{"formula": "Ti2Al3Co3", "sg": "R-3m", "xc": "r2SCAN meta-GGA", "remark": "doubtful: the average over energy may be far from the value at the Fermi level itself, and can even change the other way", "density of states within about 0.4 eV of the Fermi energy [states/eV per atom]": 0.617}
{"formula": "La6Sn3O2", "sg": "I4/mmm", "case": "+0.8% biaxial strain in the (001) plane", "xc": "r2SCAN meta-GGA", "density of states within about 0.4 eV of the Fermi energy [states/eV per atom]": 0.501, "energy relative to the unstrained structure [meV/atom]": 1.352, "mean in-plane stress (negative in compression) [GPa]": 0.938}
{"formula": "Pt₅Re₃", "sg": "Cmmm", "xc": "GGA-PBEsol", "density of states within about 0.4 eV of the Fermi energy [states/eV per atom]": 1.094, "Hill shear modulus [GPa]": 147.8, "E_VRH [GPa]": 385.6, "max. Γ phonon freq. (computed cell) [cm-1]": 182.0, "Poisson's ratio (Voigt–Reuss–Hill average)": 0.305, "longitudinal wave speed c_L in a polycrystal [km s⁻¹]": 4.934}
{"formula": "Ni₃PtSi₄", "sg": "Cmc2₁", "case": "shear strain of +0.75% between the [100] and [010] directions", "xc": "GGA-PBEsol", "density of states within about 0.4 eV of the Fermi energy [states/eV per atom]": 0.285, "energy relative to the unstrained structure [meV/atom]": 0.243, "shear stress [GPa]": 0.834}